r2SCAN+SOC + Boltzmann transport with a constant relaxation time gives Mg$_{2}$Au intermetallic [Pnma] (r2SCAN structure, axes b < a < c) (remark: the same calculation in r2SCAN missed its lab check on Hall coefficients for a constant mean free path; a component's sign depends on the scattering that is assumed) an ordinary R$_{H}$ (B ∥ a, B → 0, 295 K) of 0.506 ×10⁻¹⁰ m³/C, an initial slope dρ_H/dB of the ordinary Hall resistivity for B ∥ b at 295 K (negative if electron-like) of 0.491 ×10⁻¹⁰ m³/C, a normal Hall coefficient at 295 K in a weak magnetic field parallel to c (negative for n-type conduction) of 1.31 ×10⁻¹⁰ m³/C and a direction-averaged initial slope dρ_H/dB of the ordinary Hall resistivity at 295 K (negative if electron-like) of 0.769 ×10⁻¹⁰ m³/C.

r2SCAN predicts that Y substituting for Ir at the (111) coherent twin boundary in iridium [Fm-3m] (remark: not checked against measurements; the reference site may not be converged) has a ΔE$_{seg}$ (site adjacent to the fault plane, nearest position, negative = segregation favored) of -0.120 eV and a ΔE$_{seg}$ (most favorable site near the fault, negative = segregation favored) of -0.205 eV.

PBEsol ΔSCF on r2SCAN geometries predicts that an oxygen monovacancy in HZO [Pc] (polar orthorhombic phase, Hf and Zr in alternate (001) planes, charge 0, on the O site with 2 Hf at 2.12 to 2.24 Å and 2 Zr at 2.15 to 2.26 Å, atom: Hf with 6 O at 2.05 to 2.22 Å, 2.1 Å from the defect) (remark: such values missed their lab check, which had only other elements; the frozen core may make Hf's shifts 10 to 20% too large) has a Hf 4f XPS chemical shift relative to the defect-free host of -0.39 eV.

r2SCAN on r2SCAN+rVV10 geometries predicts that a freestanding ZrO$_{2}$ membrane with (111) faces and 5 cation layers, derived from the monoclinic P21/c polymorph (with 3 H2O taken up on each face per 49 Å² cell) (remark: not checked against measurements) has an E$_{form}$ from bulk monoclinic P21/c and free molecular H$_{2}$O at 0 K of 10.0 meV per cation.

PBE0-D3(BJ) gives the gas-phase reaction Zr(OMe)3(OiPr) → Zr(OH)(OMe)3 + propene (remark: not checked against measurements) a one-step enthalpic barrier at 298 K of 261.0 kJ mol⁻¹ and an entropy of activation at 298 K and 1 bar (one step) of 3 J/(mol K).

ωB97M-V//ωB97X-D3(BJ) gives the gas-phase dissociative ionization e⁻ + Hf(CH2Ph)Cl3 → Hf(CH2Ph)Cl2 + Cl⁺ + 2 e⁻ (remark: not checked against measurements) a 0 K thermochemical threshold energy of 18.11 eV.

transition-state theory with Eckart tunneling on PBE0-D3(BJ)//ωB97X-D3(BJ) gives the vapor-phase oxidative addition (OA) step Ru(CO)$_{4}$ + CH$_{4}$ → RuH(CH$_{3}$)(CO)$_{4}$ (remark: the same calculation in ωB97M-V missed its lab check on rates; may be far slower at low pressure) a log10 rate constant (cm3 molecule-1 s-1, 100 °C, high-P limit) of -21.2, a log10 rate constant (cm3 molecule-1 s-1, 200 °C, high-P limit) of -19.5, a log10 rate constant (cm3 molecule-1 s-1, 300 °C, high-P limit) of -18.3 and a log10 rate constant (cm3 molecule-1 s-1, 400 °C, high-P limit) of -17.5.

PBE0-D3(BJ)//ωB97X-D3(BJ) gives the gas-phase dissociative electron attachment e⁻ + 4-CF3C6H4NH2 → C7H5F3N (SMILES [NH]c1ccc(C(F)(F)F)cc1) + H⁻ (parent molecule: 4-(trifluoromethyl)aniline) (remark: not checked against measurements) a 0 K thermochemical threshold energy of 3.30 eV.

ωB97M-V//ωB97X-D3(BJ) predicts that the gas-phase dissociation AcOtBu⁺ → (CH3)3COCO⁺ (as loosely held pieces) + CH3 (parent molecule: tert-butyl acetate) (remark: not checked against measurements) has a dissociation energy at 0 K of 0.06 eV.

ωB97X-D3(BJ) gives gaseous Co(OMe)2⁺ (quintet, cation of: dimethoxocobalt) a Co–O distance (center to ligand) of 1.679 Å and a θ(O–Co–O) of 169 °.

r2SCAN-D4//ωB97X-D3(BJ) gives the gas-phase ligand exchange ZrCl4 + SiH(CH3)3 → ZrHCl3 + SiCl(CH3)3 (remark: not checked against measurements; the saddle lies below the separated products) a Δ‡H at 298 K (singlet PES, referenced to separated reactants) of 88.6 kJ mol⁻¹.

rev-vdW-DF2//r2SCAN+rVV10 predicts that the reaction O-H* + MoOF4 → O-MoOF3* + HF on amorphous MoO3 with 4.1 OH per nm² (a model of molybdenum's native oxide) (1.46 nm² cell) (remark: not checked against measurements; one patch of a glass that a learned potential made; other bonds change too; the product isn't quite the equation's) has a net reaction energy with reactants and products at infinite separation of 0.25 eV.